zinc blende BP, ruthenium incorporated on the boron sublattice (Ru_{B}), charge state +1 | DFT-r2SCAN | onsite force constant Φii of the ruthenium atom along any direction 27.1 eV/Å²